gaseous IrS2⁻, singlet, anion of: iridium disulfide | ωB97X-D3(BJ) | distance between the central Ir atom and a coordinating S atom 2.070 angstrom | S–Ir–S angle 158 degrees